{"compound": "cerium palladium silicide (CePd2Si2)", "system": "film, in (100) orientation,, thickness ≈ 8 Å, La substituted for the outermost Ce", "method": "DFT (PBEsol)", "magnetization M [μ_B/atom]": 0.0}
{"compound": "CrSb3Se8", "space_group": "R-3m", "method": "HSE06 hybrid DFT", "magnetization M [μ_B/atom]": 0.2}
{"compound": "Cr-Fe-Pd compound CrFe2Pd8", "space_group": "C2/m", "system": "(100)-oriented surface, 13.2 Å thin film", "method": "r2SCAN meta-GGA", "remark": "not the ground state", "magnetization M [μ_B/atom]": 1.2}
{"compound": "Fe10Si", "system": "(100) film, about 10 Å thick", "method": "BLYP", "magnetization M [μ_B/atom]": 2.1}
{"compound": "Mn-Fe-Co-Pd compound MnFeCoPd", "space_group": "P4mm", "method": "DFT (PBEsol)", "magnetization M [μ_B/atom]": 1.7}
{"compound": "vanadium cadmium iodide (VCdI4)", "space_group": "C2/m", "method": "v2-sregTM", "magnetization M [μ_B/atom]": 0.5}
{"compound": "gadolinium bismuth oxide (GdBiO3)", "space_group": "Cm", "method": "PBEsol+SOC", "magnetization M [μ_B/atom]": 1.4}
{"compound": "iron indium selenide", "space_group": "I-42m", "system": "(101)-oriented surface, 5.1 Å thin film", "method": "r2SCAN meta-GGA", "magnetization M [μ_B/atom]": 0.6}
{"compound": "manganese cobalt oxide (MnCoO4)", "space_group": "C2/m", "system": "two-dimensional structure, number of layers: 1", "method": "HISS", "magnetization M [μ_B/atom]": 0.7}
{"compound": "Fe3Al5", "space_group": "P4/mmm", "system": "(110) surface, 10.4 Å film", "method": "r²SCAN+rVV10", "remark": "doubtful", "magnetization M [μ_B/atom]": 0.3}
{"compound": "Co-Cu compound CoCu7", "space_group": "P21/m", "method": "HSEsol", "magnetization M [μ_B/atom]": 0.2}
{"compound": "TaCo3", "space_group": "I4/mmm", "method": "DFT (PBEsol)", "magnetization M [μ_B/atom]": 0.5}
{"compound": "Pt-Ni-Al compound Pt6Ni5Al", "space_group": "C2/m", "system": "(100)-oriented surface, 19.4 Å thin film", "method": "HSE12", "magnetization M [μ_B/atom]": 0.7}
{"compound": "Ca2MnO4", "space_group": "Pbam", "system": "(010) surface, 4.6 Å film", "method": "DFT (PBEsol)", "magnetization M [μ_B/atom]": 0.4}
{"compound": "trirutile Ta2VO6", "system": "(100)-oriented surface, 9.5 Å thin film", "method": "r²SCAN+rVV10", "remark": "not the ground state", "magnetization M [μ_B/atom]": 0.3}
{"compound": "Cr2Pd2C", "space_group": "R-3m", "system": "(10-11) surface, 4.8 Å film", "method": "r2SCAN meta-GGA", "remark": "doubtful", "magnetization M [μ_B/atom]": 0.4}
{"compound": "Hf-Ti-Fe-Ir compound HfTiFeIr", "space_group": "F-43m", "system": "(110)-oriented surface, 4.4 Å thin film", "method": "DFT (PBEsol)", "magnetization M [μ_B/atom]": 0.0}
{"compound": "Fe-Co compound FeCo5", "space_group": "P-3m1", "system": "(10-10)-oriented surface, 6.8 Å thin film", "method": "HSE12s", "remark": "doubtful: the cells may differ in a second way, such as a distortion that only some of them made, so their differences needn't come from the stated change", "magnetization M [μ_B/atom]": 2.2}
{"compound": "iron aluminum silicide (Fe8Al2Si)", "space_group": "C2/m", "system": "(100)-oriented surface, 5.0 Å thin film", "method": "HISS", "magnetization M [μ_B/atom]": 2.0}
{"compound": "manganese tin fluoride (Mn2SnF6)", "space_group": "P-31m", "method": "HSE03", "magnetization M [μ_B/atom]": 1.1}
{"compound": "manganese copper cobalt selenide (Mn2CuCoSe4)", "space_group": "P-42m", "method": "rSCAN", "magnetization M [μ_B/atom]": 1.2}
{"compound": "hafnium iron germanide (HfFeGe)", "space_group": "I4/mmm", "system": "(001)-oriented surface, 13.1 Å thin film", "method": "optB86b-vdW", "magnetization M [μ_B/atom]": 0.5}
{"compound": "monoclinic gadolinium niobate", "system": "(010)-oriented surface, 16.5 Å thin film", "method": "DFT (PBEsol)", "magnetization M [μ_B/atom]": 1.2}
{"compound": "Co-Pt-Cu compound Co2Pt2Cu", "space_group": "Imm2", "method": "HISS", "magnetization M [μ_B/atom]": 0.9}